DFT results

According to r2SCAN, W2Be10C7 in R3m has a net spin moment of 0.00 μB per atom.
According to PBE, Th2PuAl2 in P4/mbm has a formation energy from the elements of -0.14 eV/atom.